When BiSr$_{2}$SbO$_{6}$ (R$\bar{3}$) is calculated with G0W0+BSE, the refractive index at 589 nm with excitons is 2.223.